formula, space group, system, functional, remark, result
single Se vacancy in a freestanding 1T-HfSe₂ monolayer, -, -, HSE06, -, stable defect charge q (E_F = midgap) 2 e; highest stable charge state 2 e; minimum stable defect charge q_min 0.00 e
a-Al₂O₃/a-InGaZn₄O₇ stack, -, O atom (bonded to 2 Al at 1.81 to 1.92 Å and 2 Zn at 1.99 to 2.08 Å; 3.0 Å from the defect's centre; 0.2 Å into the amorphous Al2O3 from the interface) at C on O's site with added H (charge -1; 1.6 Å into the amorphous InGaZn4O7 from the interface) in a stack, HSE06, one small model of the interface; a lower structure may be missing, q_IAO(O) in the ground state -1.06 e
amorphous InGaZnO₄, -, "Ga atom (bonded to 4 O; 3.18 Å from the defect) at interstitial H (charge -1; as H on metal; nearest metals Ga at 1.9 Å, In at 1.9 Å, Ga at 3.2 Å, Ga at 3.2 Å and Ga at 3.4 Å)", HSE06 on r²SCAN geometries, such values missed their lab check; a learned potential made the glass; usually not the lowest form at this charge; includes a lasting rearrangement of the glass, ⁷¹Ga C_Q 15.7 MHz
an O vacancy near the interface of SiO2 on 4H-SiC(1-100), -, "2.6 Å into the amorphous SiO2 from interface 2, at a site bonded to 2 Si", HISS, one site in one model; shallow levels aren't counted, thermodynamically stable charge state with E_F at the 4H-SiC valence band maximum 2 e; defect charge state with the Fermi level at the conduction band edge of 4H-SiC 0.00 e
α-quartz SiO2, P3221, "As on Si's site next to Ge on Si's site, charge 0, spin 1/2, about C1 symmetry, nucleus: As with 4 O at 1.73 to 1.86 Å, part of the defect and with the most spin", PBEsol on HSE06 geometries, this charge is never the stable one, ⁷⁵As NQCC -80.9 MHz; site spin magnetisation (Voronoi-cell integration) 0.341 electrons
ruthenium metal, Fm-3m, "Si solute atom at an Ru lattice site, coherent TB on (111),", PBEsol on r²SCAN geometries, not checked against measurements; the reference site may not be converged, "ΔE_seg (site adjacent to the fault plane, nearest position, negative = segregation favored) 0.036 eV; E_seg at the most stable site near the fault, negative for binding -0.032 eV"
reaction MoCp(CO)(NO)* → Mo(CO)(NO)* + (Cp)* on Mo(321), -, -, RPBE//rev-vdW-DF2, this method puts whole depositions too far uphill, "energy change of the surface reaction, each species adsorbed on its own -0.91 eV"
one tungsten atom incorporated on the aluminum sublattice in the outermost plane of the aluminum-terminated (100) face of RuAl, -, -, r²SCAN+rVV10 on rescaled rev-vdW-DF2 geometries, the same calculation in rev-vdW-DF2 missed its lab check on pure metals, "reaction energy ΔE for host + W(s) → W-substituted host + Al(s) 2.64 eV; E_seg (vs. equivalent site 5.8 Å deep, negative when this site is preferred) 2.38 eV"